Task: estimate the DFT-r2SCAN result for an Ag atom dissolved interstitially in amorphous Ta2N (relaxed from the largest voids, mean over sites) (remark: this method missed its lab check; a learned potential made the glass; other atoms move most in some hops; an estimate, as the glass settled further at some sites; single hops understate the barrier to diffusion).
Answer: saddle-point solution energy of the lowest-barrier hop vs. bulk Ag 3.47 eV

Q: What does PBEsol on r2SCAN geometries give for an Sb atom dissolved interstitially in amorphous Ta40W35Si25 (relaxed from the largest voids, mean over sites) (remark: the same calculation in r2SCAN missed its lab check; a learned potential made the glass; an estimate, as the glass settled further at some sites; single hops understate the barrier to diffusion)?
A: The saddle-point solution energy of the lowest-barrier hop vs. bulk Sb is 3.42 eV.

Task: estimate the PBEsol on r2SCAN geometries result for an La atom dissolved interstitially in amorphous MoN (relaxed from the largest voids, mean over sites) (remark: the same calculation in r2SCAN missed its lab check; a learned potential made the glass; an estimate, as the glass settled further at some sites; some hops end in hardly any well; single hops understate the barrier to diffusion).
Answer: saddle-point solution energy of the lowest-barrier hop vs. bulk La 0.33 eV

Task: estimate the DFT-r2SCAN result for an Ta atom dissolved interstitially in amorphous Ru72B28 (relaxed from the largest voids, mean over sites) (remark: not checked against measurements; a learned potential made the glass; other atoms move most in some hops; some hops end in hardly any well).
Answer: saddle-point solution energy of the lowest-barrier hop vs. bulk Ta 1.85 eV